SnSbAs2 in Cm, monoclinic
functional: r²SCAN+rVV10
permittivity at 633 nm (ε1): -9.5
permittivity at 633 nm (ε2): 35

ZnNi16Ca2 in R3m, rhombohedral
functional: r2SCAN meta-GGA
states at the Fermi level per eV per atom of its element (Ca 3d): 0.13
states at the Fermi level per eV per atom of its element (Ni 3d): 1.01
states at the Fermi level per eV per atom of its element (Zn 3d): 0.011

Pb2OICl in Cmme, orthorhombic
functional: r²SCAN+rVV10
computed band gap: 2.2 eV

Ag3TeF8 in C222, orthorhombic
functional: r2SCAN meta-GGA
magnetisation: 0.052 T
spin polarisation at Fermi level: -96 %